NaCl (110)/Au2O3 (110) heterointerface | r²SCAN+rVV10 with HSE06 band edges | valence offset (film less substrate) -1.48 eV | conduction offset (film less substrate) 2.70 eV
TlBiS2 (10-14)/ZnGa2O4 (100) heterointerface | r²SCAN+rVV10 with HSE06 band edges | valence offset (film less substrate) 3.24 eV | conduction offset (film less substrate) -0.779 eV